Computed values

At the r2SCAN+rVV10 level, monoclinic Cl4ISc (C2/c) shows an average volume per atom of 30.1 Å³/atom.

At the r²SCAN level, tetragonal hafnium tantalum antimonide (HfTaSb) (I4/mmm) shows an average volume per atom of 20.8 Å³/atom.